{"formula": "Pd2 Si1", "sg": "P-62m", "case": "O atoms randomly occupying interstitial sites, 5.8 per 100 lattice sites", "xc": "PBEsol", "remark": "many defects may have changed form on relaxing; a cell changed shape, which a film might not allow", "closest O···O contact [Å]": 2.88, "smallest separation between any oxygen atom and its nearest silicon neighbour [Å]": 1.66, "smallest separation between any oxygen atom and its nearest palladium neighbour [Å]": 2.15, "closest Si···Si contact [Å]": 2.75, "smallest separation between any silicon atom and its nearest palladium neighbour [Å]": 2.25, "closest Pd···Pd contact [Å]": 2.61}
{"formula": "Mo1 Si2", "sg": "I4/mmm", "case": "O atoms randomly occupying interstitial sites, 12.2 per 100 lattice sites", "xc": "PBEsol", "remark": "a cell changed shape, which a film might not allow; not fully relaxed", "closest O···O contact [Å]": 2.24, "smallest separation between any oxygen atom and its nearest molybdenum neighbour [Å]": 2.01, "smallest separation between any oxygen atom and its nearest silicon neighbour [Å]": 1.65, "closest Mo···Mo contact [Å]": 2.84, "smallest separation between any molybdenum atom and its nearest silicon neighbour [Å]": 2.39, "closest Si···Si contact [Å]": 2.32}